formula  space group  system  method  atomic volume [Å³/atom]
Al5N2PAs2  R3m  R3m order with 10% unlike pairs  MACE-MPA-0 (machine-learned potential)  17